DFT results

According to r²SCAN+U, O11P3V2 (space group P-1) has an elastic stiffness constant C24 of 16.8 GPa, an elastic stiffness constant C25 of -2.8 GPa, an elastic stiffness constant C26 of -15.9 GPa, an elastic stiffness constant C34 of 5.1 GPa, an elastic stiffness constant C35 of 4.9 GPa and an elastic stiffness constant C36 of -16.5 GPa.
At the DFT (r2SCAN) level, O6SnSrTe (space group P-31c) shows an elastic stiffness constant C11 of 229 GPa, an elastic stiffness constant C12 of 109 GPa, an elastic stiffness constant C13 of 53.5 GPa, an elastic stiffness constant C33 of 103 GPa, an elastic stiffness constant C44 of 42.0 GPa and an elastic stiffness constant C15 of 15.4 GPa.
At the r²SCAN+rVV10 level, As2GeLa6Se3 (space group C2/m) shows an elastic stiffness constant C11 of 158 GPa, an elastic stiffness constant C12 of 24.2 GPa, an elastic stiffness constant C13 of 28.5 GPa, an elastic stiffness constant C22 of 125 GPa, an elastic stiffness constant C23 of 65.9 GPa and an elastic stiffness constant C33 of 117 GPa.
According to DFT (r2SCAN), IrMoPtV (space group Pmmm) has an elastic stiffness constant C44 of 205 GPa, an elastic stiffness constant C55 of 194 GPa and an elastic stiffness constant C66 of 263 GPa.